{"compound": "LaAgSi2 (lanthanum silver silicide)", "space_group": "Cmcm, No. 63", "method": "PBEsol", "λ_ep⟨(ħω)²⟩ [meV²]": 175, "logarithmically averaged phonon energy ħω_log [meV]": 20.0}
{"compound": "MoO3 (molybdenum oxide)", "space_group": "I4mm, No. 107", "method": "r2SCAN+D4", "formation energy from the elements [eV/atom]": -1.97, "lab value": "MoO3 (phase not stated): formation enthalpy = -745.6 kJ/mol (298 K, nonstoichiometric compound)"}